Computed values

compound	case	functional	remark	number of contacts per unit area between film O and electrode Ni atoms [per nm²]	minimum distance between O in the film and Ni in the electrode [Å]	⟨d⟩ of O(film)–Ni(electrode) contacts [Å]	number of contacts per unit area between film Ti and electrode Ni atoms [per nm²]	minimum distance between Ti in the film and Ni in the electrode [Å]	⟨d⟩ of Ti(film)–Ni(electrode) contacts [Å]
FE PbTiO₃ (tetragonal, P4mm, (001) orientation) between the Ni-terminated faces of two NiAl(001) electrodes shorted together	16 cation planes thick, ending in TiO2 below and PbO above, CsCl-type NiAl strained to fit the film, abrupt single-domain model, polarized away from the top interface, at the interface that the polarization points toward	r2SCAN+rVV10	not checked against measurements	13.3	1.93	1.93	26.6	2.64	2.64